{"compound": "rhombohedral NaBiS2", "space_group": "R-3m", "method": "r²SCAN+D4", "ΔH_f [eV per atom]": -0.68}
{"compound": "orthorhombic Ta5Ru", "space_group": "Cmmm", "system": "uniaxial strain ∥ [100]: +4.5%", "method": "DFT (PBEsol)", "calculated E_gap [eV]": 0.00}
{"compound": "monoclinic FrAgCu2TeSe", "space_group": "Cm", "system": "SL with (m, n) = (1, 1)", "method": "DFT (r2SCAN)", "electron effective mass [m_e]": 0.44}
{"compound": "tetragonal AlLaCu", "space_group": "P4/nmm", "method": "hybrid DFT (HSE06)", "mean atomic volume [Å^3/atom]": 22.1}
{"compound": "Sc3PTe2", "space_group": "I4/mmm", "method": "DFT (PBEsol)", "softest optical mode frequency at q = 0 (negative if unstable) [1/cm]": 56.20}
{"compound": "Zr2VFe3", "space_group": "R-3m", "method": "r²SCAN+rVV10", "remark": "doubtful", "ΔH_f [eV per atom]": -0.16}
{"compound": "CaGeO3 perovskite", "space_group": "Pnma", "system": "uniaxial strain ∥ [001]: -0.5%", "method": "DFT (PBEsol)", "softest optical mode frequency at q = 0 (negative if unstable) [1/cm]": 142.6, "⟨ε_∞⟩": 4.548, "n_avg (long-wavelength limit, mean over directions)": 2.132}
{"compound": "tetragonal ZrAg5Ga", "space_group": "P4/mmm", "method": "hybrid DFT (HSE06)", "calculated E_gap [eV]": 0.00}
{"compound": "trigonal Fe5Pb", "space_group": "P-3m1", "method": "DFT-LDA", "remark": "doubtful: it includes the strain energy of another functional's geometry", "ΔH_f [eV per atom]": 0.37}
{"compound": "tetragonal Al2CS", "space_group": "P-4m2", "system": "applied [001]–[110] shear of +6.75%", "method": "DFT-LDA", "remark": "doubtful: the gap is so narrow that the bands may be crossed or inverted", "calculated E_gap [eV]": 0.14}
{"compound": "SrO2", "space_group": "Immm", "system": "at 10 GPa", "method": "DD-r²SCANH", "calculated E_gap [eV]": 6.13}
{"compound": "tetragonal NbZrAg", "space_group": "I4mm", "method": "optPBE-vdW", "mean atomic volume [Å^3/atom]": 19.5}
{"compound": "γ-InSe", "space_group": "R3m", "system": "+1.5% shear strain between [1-100] and [0001]", "expt.": "unstrained InSe (rhombohedral, R3m): smallest direct gap 1.35 eV", "method": "HSE06+D3", "calculated smallest direct gap [eV]": 1.220, "total energy per atom referenced to zero strain [meV atom⁻¹]": 0.116, "shear stress component [GPa]": 0.084}
{"compound": "rhombohedral Rb3TaSeTe3", "space_group": "R3m", "method": "DFT (PBEsol)", "mean atomic volume [Å^3/atom]": 40.1}
{"compound": "orthorhombic RbLiCdSeS", "space_group": "C222_1", "method": "optB88-vdW", "remark": "doubtful: it includes the strain energy of another functional's geometry", "ΔE_mix vs. I-4m2 RbLiCdS2 and I-4m2 RbLiCdSe2 [meV atom⁻¹]": 3.312}
{"compound": "orthorhombic HfGe2", "space_group": "Fddd", "method": "rev-vdW-DF2", "density of electronic states g(E) within roughly 0.2 eV on either side of the Fermi level [states/eV per atom]": 0.370}
{"compound": "orthorhombic InGa3As2P2", "space_group": "Amm2", "method": "SG4", "ΔH_f [eV per atom]": -0.25}
{"compound": "monoclinic GaS", "space_group": "C2/m", "expt.": "GaS (P63/mmc): density 3.86 g/cm³ (298 K)", "method": "r²SCAN+D3(BJ)", "theoretical density [g/cm^3]": 3.886, "mean NN distance [Å]": 2.330, "a-axis length [Å]": 16.00, "b [Å]": 3.580, "c-axis lattice parameter [Å]": 9.395, "angle between the a and c axes of the conventional cell [degrees]": 104.1}
{"compound": "orthorhombic Nb5Ni", "space_group": "Cmmm", "system": "at 5 GPa", "method": "PET-MAD-S 1.6 (machine-learned potential)", "softest optical mode frequency at q = 0 (negative if unstable) [1/cm]": 111.4}
{"compound": "tetragonal ZnInAlS4", "space_group": "I-4", "system": "-1.5% isotropic strain within the (100) plane", "method": "DFT (PBEsol)", "mean atomic volume [Å^3/atom]": 21.8}
{"compound": "trigonal WSi2C3", "space_group": "P3m1", "method": "PET-OMat-S (machine-learned potential)", "mean atomic volume [Å^3/atom]": 11.3}
{"compound": "triclinic CsRbHOBr", "space_group": "P1", "system": "using the CsRbHOCl cell parameters", "method": "DFT (r2SCAN)", "softest optical mode frequency at q = 0 (negative if unstable) [1/cm]": 18.74, "⟨ε_∞⟩": 2.533, "n_avg (long-wavelength limit, mean over directions)": 1.591}
{"compound": "tetragonal Ba4ZnAu", "space_group": "P4/mmm", "method": "vdW-DF3-opt1", "density of electronic states g(E) within roughly 0.4 eV on either side of the Fermi level [states/eV per atom]": 1.300}
{"compound": "tetragonal NaInF2Cl2", "space_group": "P4/mmm", "method": "TM", "electron effective mass [m_e]": 0.37}